DFT results

amorphous WO3 with an OH density of 4.1 nm⁻², as a model of native W oxide, reaction SiMe2(NMe2)2 → SiMe2(NMe2)* + NMe2* (SiMe2(NMe2)2 = bis(dimethylamino)dimethylsilane), supercell area of 1.46 nm² by r2SCAN+rVV10 (remark: one patch of a glass that a learned potential made) => Bader charge of the reacting W atom at the transition state 3.04 e, Bader charge of the reacting O atom at the transition state -1.23 e, Bader charge of the reacting Si atom at the transition state 3.04 e, Bader charge of the reacting N atom at the transition state -1.29 e
W(110) (clean surface), reaction HfCp(NMe2)3 → Hf(C5H5)(NMe2)2* + NMe2* (HfCp(NMe2)3 = (cyclopentadienyl)tris(dimethylamido)hafnium) at a full inhibitor layer of ethanol (bound by EtOH → C2H5O* + ½ H2; 6.7 per nm²), less one molecule per cell,, supercell area of 1.48 nm² by r2SCAN+rVV10 (remark: an unconfirmed saddle; the reference layer relaxed to a lower form) => Bader charge of the reacting W atom at the transition state 0.71 e, Bader charge of the reacting Hf atom at the transition state 2.20 e, Bader charge of the reacting N atom at the transition state -1.18 e